Calculated properties

a-InGaZnO₄, O atom (bonded to 2 Ga and 1 Zn; 3.74 Å from the defect) at interstitial H (charge +1; as a hydroxyl; nearest metals Zn at 2.3 Å, Ga at 2.4 Å, Zn at 2.8 Å, In at 3.0 Å and Ga at 3.1 Å) | LAK on r2SCAN geometries (remark: such values missed their lab check; a learned potential made the glass; the structure isn't a minimum in HSE06; includes a lasting rearrangement of the glass) | C_Q(¹⁷O): 4.32 MHz